PBEsol+DMFT predicts that MnRh3Sc2 (P-3m1, no. 164) has a largest lasting moment of a d shell in the paramagnet of 4.009 μB and a largest instantaneous moment of a d shell of 4.103 μB.
PBEsol+DMFT gives CN2V3W (Imm2, no. 44) (-2.4% equibiaxial strain in (010)) a largest lasting moment of a d shell in the paramagnet of 0.212 μB, a largest instantaneous moment of a d shell of 1.772 μB and a mass enhancement of the quasiparticles of 1.277.
PBEsol+DMFT predicts that CoMoW (P3m1, no. 156) has a largest lasting moment of a d shell in the paramagnet of 0.503 μB, a largest instantaneous moment of a d shell of 1.766 μB and a mass enhancement of the quasiparticles of 1.519.
PBEsol+DMFT gives CrCu2Se4 (I-42m, no. 121) ([001] axis strained uniaxially by +1%) a largest lasting moment of a d shell in the paramagnet of 0.097 μB, a largest instantaneous moment of a d shell of 1.915 μB and a mass enhancement of the quasiparticles of 1.093.
PBEsol+DMFT predicts that ordered CrBr3.5Cl0.5 (Cm, no. 8) (same cell size and shape as Mo2Br7Cl) has a largest lasting moment of a d shell in the paramagnet of 3.034 μB and a largest instantaneous moment of a d shell of 3.260 μB.
PBEsol+DMFT predicts that Ru2ScTi2V2Zr (P-4m2, no. 115) has a largest lasting moment of a d shell in the paramagnet of 2.602 μB and a largest instantaneous moment of a d shell of 2.958 μB.
PBEsol+DMFT gives Bi2CoIn2Ni (R3m, no. 160) a largest lasting moment of a d shell in the paramagnet of 0.228 μB, a largest instantaneous moment of a d shell of 1.389 μB and a mass enhancement of the quasiparticles of 1.306.
PBEsol+DMFT gives AuNi (R-3m, no. 166) a largest lasting moment of a d shell in the paramagnet of 0.439 μB, a largest instantaneous moment of a d shell of 1.016 μB and a mass enhancement of the quasiparticles of 3.114.